Simulation summary

Formula & Space group & Functional & Result \\
\hline
Sc6C2AsSe3 & C2/m & r2SCAN & formation enthalpy -1.49 eV per atom \\
BiSbTe3 & P2/m & r2SCAN+rVV10 shifted to the HSE06 gap & theoretical absorption onset relative to the band gap 0.22 eV; direct absorption onset at α = 10 μm⁻¹ 1.14 eV; direct absorption coefficient at 589 nm 95 per μm; η_max of an ideal 0.5 μm thick solar cell (direct transitions only) 17.9 % \\
skutterudite Sn3Ir2Te3 & - & r2SCAN+rVV10 & average net Bader charge per Sn atom 0.75 e; average net Bader charge per Ir atom -0.81 e; average net Bader charge per Te atom -0.21 e \\
Tl6I3ClF2 & C2/m & r2SCAN+rVV10 & d_NN(Tl–F) 2.77 Å; d_NN(Tl–Cl) 3.10 Å; d_NN(Tl–I) 3.31 Å \\